crystal; case; functional; remark; result
Mo((CH3)3CN)2(N(CH3)2)2-then-Si3H8 thermal ALD process for Mo5Si3 on Si-terminated Mo5Si3(110); doses: 10 Pa for 2 s then 100 Pa for 10 s, with 5 s purges; a mean-field microkinetic model on rev-vdW-DF2 (worse than guessing on published processes); "this model missed its lab check; growth from the precursor alone may be false; the model has no sink for the precursor's carbon, so any that stays limits growth; saturation is unsure, as dense layers rebuild the surface; no growth of Mo5Si3, with solid C favoured; that may be false, as this functional puts deposition too far uphill"; "net Mo GPC at 100 °C 0.00 atoms/nm²; net Si GPC at 100 °C 0.00 atoms/nm²"
thermal (non-plasma) ALD of MoSi2 on Si-terminated h-MoSi2(10-11) using MoI4, SiHCl3 and H2 in sequence; doses: 10 Pa for 2 s then 100 Pa for 10 s then 100 Pa for 10 s, with 5 s purges; a mean-field microkinetic model on optB88-vdW//rev-vdW-DF2 (worse than guessing on published processes); "this model missed its lab check; growth from the precursor alone may be false; saturation is unsure, as dense layers rebuild the surface; no growth of MoSi2, with solid MoI2 favoured; that may be false, as this functional puts deposition too far uphill"; "net Mo GPC at 100 °C 0.013 atoms/nm²; net Si GPC at 100 °C 0.00 atoms/nm²"
Mo((CH3)3CN)2Cl2/purge/Si2H6/purge sequence for thermal ALD of Mo on Mo(110); doses: 10 Pa for 2 s then 100 Pa for 10 s, with 5 s purges; a mean-field microkinetic model on optB88-vdW//rev-vdW-DF2 (worse than guessing on published processes); "this model missed its lab check; the model has no sink for the precursor's carbon, so any that stays limits growth; no growth of Mo, with solid Si3N4 favoured; that may be false, as this functional puts deposition too far uphill"; "net Mo GPC at 100 °C 0.00 atoms/nm²; net Mo GPC at 200 °C 0.00 atoms/nm²; net Mo GPC at 300 °C 0.00 atoms/nm²; net Mo GPC at 400 °C 0.00 atoms/nm²"